DFT results

Calculations on MnBi3Ag3Se8 (space group R-3m, #166) with r2SCAN+rVV10 yield a mean atoms-in-molecules (AIM) charge on Ag of 0.41 e, a mean atoms-in-molecules (AIM) charge on Bi of 1.09 e, a mean atoms-in-molecules (AIM) charge on Mn of 1.20 e and a mean atoms-in-molecules (AIM) charge on Se of -0.71 e.

With r2SCAN, we obtain for Y2ReC2 (space group Pnma) a mean atoms-in-molecules (AIM) charge on Y of 1.73 e, a mean atoms-in-molecules (AIM) charge on Re of 0.00 e and a mean atoms-in-molecules (AIM) charge on C of -1.73 e.